compound, case, method, remark, "infrared intensity I⊥ (per cell, field perpendicular to the surface plane) [km/mol]"
α-cristobalite SiO2(101) with 4.9 single silanols per nm², "band of the symmetric C-H stretch of CH2 bonded to C and N (the lower in wavenumber of 2 such; one mode per cell) at the reacting site after the step O-H* + Hf(NEtMe)4 → O-Hf(NEtMe)3* + HNEtMe, 1.6 nm² cell", rev-vdW-DF2, not checked against measurements; the product may have lower forms, 6.5
(2×1) reconstruction of clean Si(001), "band of the umbrella of GeH3 bonded to Si (one mode per cell) at the reacting site after the step GeH4(g) → GeH3* + H* (at the two atoms of one dimer (bare Si and bare Si)), 2.4 nm² supercell", rev-vdW-DF2, not checked against measurements; the product may have lower forms, 90